DFT results

Formula; Symmetry; System; Functional; Remark; Result
W atom dissolved interstitially in amorphous WN; -; relaxed from the largest voids, mean over sites; DFT (r2SCAN); a learned potential made the glass; "Bader charge of W at the transition state of the easiest hop 1.63 e; V_B(W) at the TS of the lowest-E_a hop 13.5 Å³; W magnetic moment at the saddle point of the easiest hop 0.0 μB; distance from W to its nearest atom at the easiest hop's saddle 1.94 Å"
tungstenite (WS2); No. 194; complex formed by substitutional carbon on the sulfur site and a hydrogen interstitial defect (C_S–H_i), 2H polytype, at the measured lattice, charge -1, atom: W with 1 C at 2.11 Å and 5 S at 2.40 to 2.41 Å, 2.1 Å from the defect; DFT (r2SCAN); -; "ground-state q_Bader(W) 1.43 e; Bader charge difference Δq of W (defective minus pristine crystal) 0.05 e"
W_Ta substitutional defect in amorphous Ta36Si14N50; -; mean over sites; DFT (r2SCAN); a learned potential made the glass; "net Bader charge of W 1.35 e; volume of the Bader basin of W 12.9 Å³; magnetic moment of W 0.0 μB; shortest interatomic distance from W 2.05 Å"
Ta; No. 229; substitutional tungsten impurity (W_Ta); DFT (r2SCAN); -; "W Bader charge -0.94 e; local magnetic moment on W 0.0 μB; trace of the relaxation volume tensor -2.5 Å³; closest W-Ta contact 2.81 Å"